First-principles data

1. β-germanium nitride (space group P63/m, no. 176), neutral N interstitial (N(i)), supercell size: 28 atoms: GGA-PBEsol maximum host-atom displacement Δr_max 0.842 Å
2. MoWS4, sheet: DFT-LDA (remark: doubtful: the cell and its end members may not have kept one structure) alloy formation energy referenced to the corresponding MoS2 and WS2 sheets -1.922 meV per atom
3. PtPdGeSi (space group Pmn21), (100) surface, 5.4 Å film: GGA-PBEsol E_vac − EF 4.62 eV
4. cadmium telluride (CdTe), (110) facet, 7.0 Å thick film: RPBE+D3 E_vac − E_CBM 3.55 eV; vs experiment: CdTe (zinc blende, F-43m): electron affinity = 4.3 eV
5. HgZn3S4 (mercury zinc sulfide) (space group Cm, no. 8), (010) facet, 7.7 Å thick film: GGA-PBEsol E_vac − E_CBM 4.05 eV
6. CdIn (space group P4/nmm), (110) surface, 4.5 Å film: PW91 surface energy 0.52 J/m2
7. Sn4S5Te3 (space group R3m): HSE calculated E_gap 0.00 eV
8. NaAgTe (space group P4/nmm), neutral Na vacancy, 24-atom cell, from the pure elements: GGA-PBE defect formation enthalpy ΔHf 1.71 eV
9. Nb4CrN5 (space group I4/mmm), (001) surface, 11.0 Å film: HSE03 (remark: not the ground state) calculated E_gap 0.00 eV
10. Sn3S2Se4 (space group R3, no. 146), 2D sheet, 2-layer: HSE06@PBE (remark: doubtful) E_vac − E_VBM 6.70 eV
11. InGaSb2 (indium gallium antimonide) (space group P3m1, no. 156), (11-20) facet, 6.8 Å thick film: GGA-PBE E_vac − E_VBM 4.89 eV
12. Hf2Si2SeS (space group P4mm), C substituting for S, 1 in 4: PET-OMat-S+D3(BJ) (machine-learned potential) substitution energy E_sub 4.06 eV
13. SbTaS2Se2 (space group P-6m2, no. 187), substitutional I impurity at the S site (IS), 25% I-doped: r²SCAN near-Fermi-level density of states (DOS, window half-width ≈ 0.4 eV) 0.519 states/eV per atom
14. VTi3Si2Ge2 (space group Pmmm, no. 47), substitutional In impurity at the Ge site (In(Ge)), substituted fraction x = 1/8: r²SCAN substitution energy E_sub 1.16 eV
15. ScInO3 (scandium indium oxide) (space group R3c, no. 161): GGA-PBEsol G_Hill 70.43 GPa, polycrystalline Young's modulus (Hill) 186.3 GPa, C11 294.1 GPa, C12 153.9 GPa, C13 119.0 GPa, C33 228.9 GPa
16. YInN2 (yttrium indium nitride) (space group Imm2, no. 44), substitutional Cd impurity at the Y site (CdY) (site 3 of 4), substituted fraction x = 1/8: HSEsol (remark: doubtful) net μ_spin per cell 1 μ_B
17. WMoN2 (space group Pmc21), neutral Mo vacancy, 32-atom cell: r²SCAN near-Fermi-level density of states (DOS, window half-width ≈ 0.4 eV) 0.358 states/eV per atom
18. beta-tin (space group I41/amd, no. 141): DFT-LDA near-Fermi-level density of states (DOS, window half-width ≈ 0.4 eV) 0.456 states/eV per atom
19. Ga2AlSb3 (gallium aluminum antimonide) (space group Imm2, no. 44), (010) facet, 13.0 Å thick film: GGA-PBEsol surface energy 0.54 J/m2
20. Ga2TeSe (space group P-3m1, no. 164): PBE+D3(BJ) average volume per atom 27.2 Å³ per atom
21. ferruccite (sodium tetrafluoroborate), (001) facet, 13.8 Å thick film: GGA-PBE E_vac − E_CBM 1.71 eV
22. HfSnS4 (hafnium tin sulfide) (space group C2/m, no. 12), 2D sheet, 2-layer: DFT-LDA E_vac − E_VBM 6.67 eV
23. CaKCO3F (space group P-6m2, no. 187), neutral vacancy on the K sublattice (VK), supercell size: 28 atoms: HSEsol calculated largest Eg near the Fermi energy 5.848 eV, calculated energy of the lowest unoccupied state relative to the highest occupied state 0.089 eV, net μ_spin per cell 0.977 μ_B, largest atomic spin magnetic moment 0.136 μ_B
24. PbSi2Ge3 (space group I-4m2, no. 119): PET-OMAD-S (machine-learned potential) G_Hill 26.28 GPa, polycrystalline Young's modulus (Hill) 69.15 GPa, C11 104.1 GPa, C12 34.91 GPa, C13 49.47 GPa, C33 87.13 GPa